crystal & symmetry & theory & remark & excess enthalpy over a mechanical mixture of R3m Cd4BeSTe4 and R3m Hg4BeSTe4 [meV atom⁻¹] \\
\hline
Cd3Hg5Be2S2Te8 & Pm, #6 & r2SCAN+SOC & doubtful: it includes the strain energy of another functional's geometry & -2.404 \\